Simulation summary

CeFeGe₃ in No. 107, +1% uniaxial strain parallel to [001]; PBEsol (remark: without LO-TO splitting); highest optical phonon frequency at Γ 329 cm⁻¹